r2SCAN+rVV10 run on ordered Cs1.5Na0.5InBr3 (C2/m, No. 12) finished: abs(CQ) for In = 31.3 MHz, highest pure quadrupole resonance frequency of indium = 5.20 MHz
r2SCAN meta-GGA run on YIr2Al10 (Cmcm, No. 63) finished: elastic constant C11 = 238 GPa, elastic constant C12 = 78.2 GPa, elastic constant C13 = 77.1 GPa, elastic constant C22 = 264 GPa, elastic constant C23 = 67.7 GPa, elastic constant C33 = 228 GPa
r2SCAN meta-GGA run on Ba3Zn9Ga2 (Immm) finished: width of the energy range where the principal components of Re ε differ in sign = 0.00 eV, mean imaginary part of the interband dielectric function from 800 to 2500 nm = 42
r2SCAN+U run on LiFe4(PO4)4 (C2) finished: enthalpy of formation = -2.23 eV/atom
r2SCAN+U shifted to the HSE06 gap run on columbite-type NiV2O6 finished: index of refraction along a at a wavelength of 589 nm = 2.95, refractive index nb at 589 nm = 2.68, real part of the refractive index for E ∥ c at 589 nm = 2.87
r2SCAN+rVV10 run on C9H10NO9Tb (P-1, No. 2) finished: elastic constant C24 = -0.8 GPa, elastic constant C25 = 3.0 GPa, elastic constant C26 = 1.9 GPa, elastic constant C34 = -3.6 GPa, elastic constant C35 = 18.7 GPa, elastic constant C36 = -1.5 GPa
r2SCAN meta-GGA run on Ni2IrPt (P4/mmm, No. 123) finished: d ln μ/d ln V of the magnetic moment μ = 2.78, hydrostatic bulk modulus = 251 GPa
r2SCAN meta-GGA run on SrIrPdIn2 (P4/nmm, No. 129) finished: occupation n_5p per In atom = 2.1, occupied In 5p band centre relative to EF = -2.83 eV